According to LAK on r²SCAN geometries, an In atom (neighbours O at 2.05, 2.24, 2.26, 2.29 and 2.57 Å; nearest metal Ga at 2.90 Å; 1.96 Å from the defect) with the most spin in its sphere at an O vacancy (charge +1; the missing O was bonded to 3 In; nearest metals In at 2.0 Å, In at 2.2 Å, In at 2.8 Å, Ga at 3.3 Å and Ga at 3.9 Å) in In-Ga-Zn oxide (amorphous, 1:2:1 metal atomic ratio) (remark: a learned potential made the glass; this form is never the stable one in HSE06) has a N_s↑ − N_s↓ in the atom's PAW sphere of 0.096 electrons, an α minus β p-electron population in the atom's PAW sphere of 0.058 electrons and a d contribution to the atomic spin moment inside the PAW sphere of 0.005 electrons. At the rev-vdW-DF2 level, substitutional Ti on the S site in freestanding 1T-SnS₂ monolayer (remark: the same atoms are lower as another defect; a lower bound, as the guest's own compounds aren't counted; not checked against measurements) shows a neutral-state formation energy at Sn-rich chemical potentials, with hexagonal close-packed titanium as the Ti source of 0.80 eV and a neutral-state formation energy at S-rich chemical potentials, with hexagonal close-packed titanium as the Ti source of 1.36 eV.